{"formula": "LaHfIn₆", "sg": "P4/mmm, #123", "xc": "DFT (r2SCAN)", "quadrupole coupling size (Hf) [MHz]": 818, "highest NQR line (Hf) [MHz]": 175}
{"formula": "Ti2Pd2Au2InAl", "sg": "P-4m2", "xc": "DFT (r2SCAN)", "quadrupole coupling size (In) [MHz]": 65.0, "highest NQR line (In) [MHz]": 10.8, "field gradient Vzz (Al) [×10²¹ V/m²]": 0.85, "field gradient's asymmetry (Al)": 0.00, "quadrupole coupling size (Al) [MHz]": 3.03, "highest NQR line (Al) [MHz]": 0.909}
{"formula": "Na₈OBr₃Cl₃", "sg": "R3̄m, #166", "xc": "r2SCAN+rVV10", "quadrupole coupling size (Br) [MHz]": 25.9, "highest NQR line (Br) [MHz]": 14.7, "field gradient Vzz (Cl) [×10²¹ V/m²]": 1.01, "field gradient's asymmetry (Cl)": 0.75, "quadrupole coupling size (Cl) [MHz]": 2.00, "highest NQR line (Cl) [MHz]": 1.09}
{"formula": "CaLaAu", "sg": "P6̄2m, #189", "xc": "DFT (r2SCAN)", "quadrupole coupling size (La) [MHz]": 23.9, "highest NQR line (La) [MHz]": 5.09}